First-principles data

Crystal & System & Functional & Remark & ¹⁷O C_Q [MHz] \\
\hline
amorphous multicomponent oxide with In, Ga and Zn cations in a mole ratio of 1:4:1 & O atom (bonded to 2 In and 1 Ga; 2.98 Å from the defect) at interstitial H (charge -1; as H on metal; nearest metals Ga at 1.6 Å, Ga at 2.9 Å, Ga at 3.1 Å, In at 3.2 Å and In at 3.2 Å) & LAK on r2SCAN geometries & such values missed their lab check; a learned potential made the glass; usually not the lowest form at this charge; includes a lasting rearrangement of the glass & -3.91 \\